| Crystal | Space group | Case | Functional | Mean radial displacement of the defect's first coordination shell (positive outward) [angstrom] | Displacement d_max of the most displaced host atom [angstrom] |
|---|---|---|---|---|---|
| Cd2Zn3SSe4 | C2 | neutral Se vacancy (V_Se) (next to 1 Cd and 3 Zn), cell size N_atoms = 40 | hybrid DFT (HSE06) | -0.107 | 0.913 |
| MgLa7 | Fm-3m | neutral Mg vacancy (V_Mg), cell size N_atoms = 32 | DFT (r2SCAN) | 0.072 | 0.072 |
| Mg3Y3IrAgCu | P3 | neutral Ag-on-Mg antisite, 27-atom cell | DFT (r2SCAN) | -0.019 | 0.131 |
| In3GaAl2As6 | Cm | neutral As vacancy (next to 2 Ga and 2 In), 36-atom cell | DFT (r2SCAN) | -0.166 | 0.784 |